Compound & System & Theory & Result \\
\hline
[In(C$_3$H$_4$N$_2$)(OH)(H$_2$O)$_4$]2+ cation in aqueous media & octahedral, singlet, ligand bound by 1 ring N, protonated at ring N; ligand, in any protonation state: imidazole & B3LYP-D4/C-PCM with no outer waters & In–N_ring bond distance 2.169 Å; indium–hydroxide bond length 2.048 Å; shortest In–OH2 bond length 2.276 Å; max. indium–water bond length r(In–O$_w$) 2.286 Å \\
[In(C$_{10}$H$_8$N$_2$)(H$_2$O)$_4$]³⁺ dissolved in water & octahedral, singlet, ligand bound by 2 ring N; ligand, in any protonation state: 2,2′-bipyridine & B3LYP-D4/C-PCM with no outer waters & In–N_ring bond distance 2.215 Å; shortest In–OH2 bond length 2.213 Å; max. indium–water bond length r(In–O$_w$) 2.235 Å \\
[In(C$_2$H$_3$N$_3$)$_2$(H$_2$O)$_4$]³⁺ dissolved in water & octahedral, singlet, ligand bound by 2 ring N, protonated at ring N ×2; ligand, in any protonation state: 1,2,4-triazole & B3LYP-D4/C-PCM with no outer waters & In–N_ring bond distance 2.199 Å; shortest In–OH2 bond length 2.223 Å; max. indium–water bond length r(In–O$_w$) 2.240 Å \\
[In(C$_2$H$_4$N$_4$)(H$_2$O)$_5$]³⁺ dissolved in water & octahedral, singlet, ligand bound by 1 ring N, protonated at ring N; ligand, in any protonation state: 3-amino-1,2,4-triazole & B3LYP-D4/C-PCM with no outer waters & In–N_ring bond distance 2.168 Å; shortest In–OH2 bond length 2.201 Å; max. indium–water bond length r(In–O$_w$) 2.222 Å \\